Computed values

* Ta5Nb3O12 (tantalum niobium oxide) (P1): SevenNet-l3i5+D3(BJ) (machine-learned potential) volume per atom 14 A^3/atom
* Pb3Sn2S4Se (I4mm): GGA-PBEsol volume per atom 25 A^3/atom